When Lu on Hf's site next to Ta on Hf's site in monoclinic HfO2 [P21/c] (charge +1, spin 1/2, about C1 symmetry, nucleus: O with 2 Hf at 2.14 to 2.16 Å and 1 Lu at 2.33 Å, with the most spin) is calculated with r²SCAN on HSE06 geometries, the quadrupole coupling eQVzz/h of ¹⁷O is -11.3 MHz and the net spin on the atom (in its Voronoi cell) is 0.644 electrons. When an Au dopant on an Al site (AuAl) in α-aluminium oxide [R-3c] (charge -1, spin 1/2, about C1 symmetry, nucleus: O with 3 Al at 1.81 to 1.93 Å and 1 Au at 2.05 Å, 2.05 Å from the atom with the most spin) is calculated with DD-PBE0 on HSE06 geometries (remark: the sign means little, as η is near 1), the quadrupole coupling eQVzz/h of ¹⁷O is -2.60 MHz. When Mn on Zr's site in monoclinic ZrO2 [P21/c] (charge +2, spin 1/2, about C1 symmetry, nucleus: O with 3 Zr at 2.06 to 2.14 Å, 5.3 Å from the atom with the most spin) is calculated with r²SCAN on HSE06 geometries (remark: the ground state is unsure; may be spin-contaminated), the quadrupole coupling eQVzz/h of ¹⁷O is -0.88 MHz and the net spin on the atom (in its Voronoi cell) is -0.087 electrons. When the Ta-vacancy pair (TaHf–VO) in ordered Hf$_{0.5}$Zr$_{0.5}$O$_2$ [Pc] (polar orthorhombic phase, Hf and Zr in alternate (001) planes, charge 0, spin 1/2, on the O site with 2 Hf and 2 Zr at a mean 2.19 Å, about C1 symmetry, nucleus: O with 1 Hf at 2.14 Å, 2 Zr at 2.15 to 2.21 Å and 1 Ta at 2.18 Å, 2.18 Å from the atom with the most spin) is calculated with r²SCAN on HSE06 geometries, the quadrupole coupling eQVzz/h of ¹⁷O is -2.25 MHz and the net spin on the atom (in its Voronoi cell) is 0.039 electrons. We ran r²SCAN on HSE06 geometries on Se on O's site in beta-Ga2O3 [C2/m] (charge +1, spin 1/2, on the O site with 3 Ga at a mean 1.91 Å, about C1 symmetry, nucleus: O with 3 Ga at 1.85 to 1.93 Å, 3.26 Å from the atom with the most spin) (remark: this charge is never the stable one) and found that its quadrupole coupling eQVzz/h of ¹⁷O is 6.70 MHz and its net spin on the atom (in its Voronoi cell) is 0.038 electrons.